stannite-type Cu2CdSnSe4, point defect H_i, Δμ at the growth limit of lowest defect ΔH_f
functional: r²SCAN with HSE06 band edges
E_f(q = +1, E_F = E_VBM): 1.02 eV
E_f(q = 0, E_F = E_VBM): 1.62 eV
E_f(q = -1, E_F = E_VBM): 2.67 eV

HgCd3Te4 (space group I-42m), Te vacancy, in the growth that favours it most
functional: r²SCAN+rVV10 with HSE06 band edges
remark: further charges may be stable
E_f(q = +2, E_F = E_VBM): 0.81 eV
E_f(q = 0, E_F = E_VBM): 1.77 eV